Computed values

The reaction H(g) + Cl* → HCl(g) (abstraction by a radical) at a surface Si atom on Cl-covered Si(110) (periodic surface cell, 1.25 nm²) was studied in transition-state theory on HSE06-D3(BJ)//r2SCAN+rVV10 (remark: r2SCAN+rVV10 missed its lab check on barriers; includes the strain of a crowded layer), where its log10 of the rate of crossing the barrier in s⁻¹ (from the gas at 1 Torr, per free site, 400 °C) equals 3.5, its log10 of the rate of crossing the barrier in s⁻¹ (from the gas at 1 Torr, per free site, 600 °C) equals 4.1, its log10 of the rate of crossing the barrier in s⁻¹ (from the gas at 1 Torr, per free site, 800 °C) equals 4.4 and its log10 of the rate of crossing the barrier in s⁻¹ (from the gas at 1 Torr, per free site, 1000 °C) equals 4.7.
Within r2SCAN ΔSCF on r2SCAN+rVV10 geometries, a surface Ru atom (bonded to 2 H and 9 Ru; level with the adsorbate-free surface's top heavy atom; one of 2 alike) beside reacted trisilylamine (split into H6NSi3 (on Ru) and 3 × H (on Ru)) on bare Ru(0001) surface (surface coverage 0.99 nm⁻²) (remark: its lab check passed, but had no case like this; other products may be lower) is found to have a core-level Ru 3d5/2 binding energy (from the Fermi level, calibrated to one measured line) of 279.72 eV, a core-level Ru 3d5/2 binding-energy shift (relative to the substrate's own line) of -0.28 eV, an initial-state part of the Ru 3d5/2 shift (relative to the substrate's own line) of -0.20 eV and a final-state (screening) part of the Ru 3d5/2 shift (relative to the substrate's own line) of -0.08 eV.
The reaction [C2F3O2]* + MoO2Cl2 → Cl* + [C2F3O2]MoO2Cl at a full inhibitor layer of CF3COOH (bound by CF3COOH + OH* → C2O2F3* + H2O; 3.4 per nm²), less one molecule per cell, on amorphous SiO2 with 4.1 OH per nm² (1.45 nm² cell, gas at 10 Pa) was studied in transition-state theory on optB88-vdW//r2SCAN+rVV10 (remark: not checked against measurements; an unconfirmed saddle; one patch of a glass that a learned potential made; the slab has a lower form; with estimated vibrations), where its log10 of the net rate per site in s⁻¹, ignoring competing reactions (250 °C) equals -8.5, its log10 of the net rate per site in s⁻¹, ignoring competing reactions (400 °C) equals -6.9 and its log10 of the net rate per site in s⁻¹, ignoring competing reactions (550 °C) equals -5.8.
A B substitutional on Ge in alpha-quartz GeO2 (charge +1, spin 1, about C1 symmetry, nucleus: B with 4 O at 1.38 to 1.56 Å, part of the defect, 1.56 Å from the atom with the most spin) was studied in PBEsol on HSE06 geometries (remark: a lower, rearranged state exists), where its isotropic ¹¹B hyperfine coupling a equals -14.6 MHz, its axial ¹¹B hyperfine coupling b (A∥ = a + 2b) equals 0.51 MHz, its quadrupole coupling eQVzz/h of ¹¹B equals -1.02 MHz and its net spin on the atom (in its Voronoi cell) equals -0.023 electrons.
Within LAK on r2SCAN geometries, an H atom (neighbours Ga at 1.68 Å (which has 4 O), In at 2.05 Å (5 O); nearest O at 2.49 and 2.50 Å) at an O vacancy holding two H (charge +1; as two H on metals; the missing O was bonded to 2 In, 1 Ga and 1 Zn; nearest metals Ga at 2.1 Å, In at 2.2 Å, Zn at 2.3 Å, In at 2.5 Å and Zn at 3.2 Å) in amorphous InGaZnO4 (remark: a learned potential made the glass; the structure isn't a minimum in HSE06; this form is never the stable one in HSE06) is found to have an isotropic ¹H hyperfine coupling of 3.8 MHz, a principal ¹H hyperfine value (smallest in size) of 2.4 MHz, a principal ¹H hyperfine value (middle in size) of 2.5 MHz and a principal ¹H hyperfine value (largest in size) of 6.4 MHz.
An O atom (neighbours In at 2.10 Å (which has 5 O), Zn at 2.14 Å (4 O), In at 2.16 Å (5 O), In at 2.20 Å (6 O); 2.87 Å from the defect) at an O vacancy holding one H (charge +1; as H on metal; the missing O was bonded to 2 In and 2 Zn; nearest metals In at 2.1 Å, Zn at 2.2 Å, In at 2.5 Å, Zn at 2.7 Å and Zn at 2.7 Å) in amorphous indium zinc oxide with an atomic In:Zn ratio of 1:3 was studied in HSE06 ΔSCF on r2SCAN geometries (remark: not checked against measurements; a learned potential made the glass; without the cell's charged background, about 0.2 eV higher per unit of positive charge), where its core-level O 1s binding-energy shift (relative to its element's mean in the defect-free film) equals 0.21 eV.
The band of the C-H stretch of CH3 bonded to N (the 2nd highest in wavenumber of 3 such; 2 modes per cell) at the reacting site after the step SiMe3(NMe2) → SiMe3* + NMe2* on bare α-Al2O3(0001) slab (supercell cross-section 1.4 nm²) was studied in GGA-PBEsol (remark: not checked against measurements; the product may have lower forms; rough, from few k-points), where its infrared intensity (per cell, summed over both in-plane directions) equals 59 km/mol.
The Si knock-on in Si3N4 (β-Si3N4 structure, supercell of 182 atoms at 0 K, struck atom bound to 4 N and launched with 39.1 eV at approx. 3° to [11-20], 25° from the vector to a bonded atom, N at forward distance 1.6 Å and lateral offset 0.7 Å, one simulation) was studied in RPBE on r2SCAN geometries (remark: not checked against measurements), where its energy stored in the relaxed damage equals 9.40 eV.
The reaction [C4H9O3P]H* + MoCl5 → [C4H9O3P]MoCl4* + HCl at a full inhibitor layer of butylphosphonic acid (bound by BuPO3H2 + OH* → PC4H10O3* + H2O; 5.6 per nm²) on Cu2O(100) with 5.6 bridging OH per 100 Å² (model for the native oxide on copper) (simulation cell cross-section 1.43 nm²) was studied in r2SCAN+rVV10 (remark: not checked against measurements; from a constrained structure, not a true saddle; the adsorbed precursor is ionized, so this holds only at about one per cell), where its activation barrier (from the adsorbed state) equals 4.78 eV.
Interstitial Ir in monoclinic HfO2 (space group P2_1/c, No. 14) (net magnetization 1 μB (q = +2), 0 μB (q = +1)) was studied in r²SCAN (remark: such barriers missed their lab check, and real ones can be far lower), where its classical capture barrier from the configuration-coordinate curves (electron capture at charge +2) equals 1.02 eV and its Marcus capture barrier (electron capture at charge +2) equals 1.17 eV.
Within RPBE//rev-vdW-DF2, AlBr2Cl(a) → AlBrCl(a) + Br(a) on the Al-terminated (110) face of Al3Ta is found to have an activation barrier from the adsorbed reactant of 0.33 eV and an energy of the transition state relative to the gas-phase reactant of -1.14 eV.
Al(CH3)Cl(ads) → Al(CH3)(ads) + Cl(ads) on the W(110) surface was studied in harmonic transition-state theory on optB88-vdW//rev-vdW-DF2 (remark: the same calculation in rev-vdW-DF2 missed its lab check on barriers; a bond is so stretched that an adsorbate may be little more than its pieces), where its log10 of the forward rate constant in s⁻¹ (200 °C) equals 12.3, its log10 of the forward rate constant in s⁻¹ (300 °C) equals 12.3 and its log10 of the forward rate constant in s⁻¹ (400 °C) equals 12.4.